When the point defect Ni_i in baddeleyite-type HfO2 (total spin moment of 1 μB in the +1 charge state and 0 μB in the 0 charge state) is calculated with HSE06 (remark: a lower electronic state was found; such values missed their lab check), the reorganisation energy λ for q = +1, starting at the q = 0 equilibrium geometry is 1.73 eV and the reorganisation energy λ for q = 0, starting at the q = +1 equilibrium geometry is 2.02 eV.
We ran HSE06 on the point defect Te_O in α-Al2O3 (total spin moment of 0 μB in the +2 charge state and 1 μB in the +1 charge state) (remark: such values missed their lab check) and found that its reorganisation energy λ for q = +2, starting at the q = +1 equilibrium geometry is 1.68 eV, its Huang–Rhys factor in charge state +2, starting from the geometry of charge state +1 is 31, its effective phonon frequency ħΩ for charge state +2 in the +2/+1 configuration coordinate diagram is 46 meV, its reorganisation energy λ for q = +1, starting at the q = +2 equilibrium geometry is 1.83 eV, its Huang–Rhys factor in charge state +1, starting from the geometry of charge state +2 is 39 and its effective phonon frequency ħΩ for charge state +1 in the +2/+1 configuration coordinate diagram is 40 meV.
We ran HISS on a Cr_i-Zn_Si pair in diamond cubic Si (total spin moment of 4 μB in the 0 charge state and 5 μB in the -1 charge state) (remark: such values missed their lab check) and found that its reorganisation energy λ for q = 0, starting at the q = -1 equilibrium geometry is 0.10 eV, its Huang–Rhys factor in charge state 0, starting from the geometry of charge state -1 is 4.7, its effective phonon frequency ħΩ for charge state 0 in the 0/-1 configuration coordinate diagram is 21 meV, its reorganisation energy λ for q = -1, starting at the q = 0 equilibrium geometry is 0.10 eV, its Huang–Rhys factor in charge state -1, starting from the geometry of charge state 0 is 4.7 and its effective phonon frequency ħΩ for charge state -1 in the 0/-1 configuration coordinate diagram is 21 meV.
When a v_Ga-Sn_Ga pair in GaInO4Zn (#10) (ordered cations, spin moment of 1 μB in the -1 charge state and 0 μB in the -2 charge state) is calculated with HISS (remark: one charge is never the lowest (negative U); such values missed their lab check), the reorganisation energy λ for q = -1, starting at the q = -2 equilibrium geometry is 1.17 eV, the Huang–Rhys factor in charge state -1, starting from the geometry of charge state -2 is 41, the effective phonon frequency ħΩ for charge state -1 in the -1/-2 configuration coordinate diagram is 24 meV, the reorganisation energy λ for q = -2, starting at the q = -1 equilibrium geometry is 1.44 eV, the Huang–Rhys factor in charge state -2, starting from the geometry of charge state -1 is 43 and the effective phonon frequency ħΩ for charge state -2 in the -1/-2 configuration coordinate diagram is 30 meV.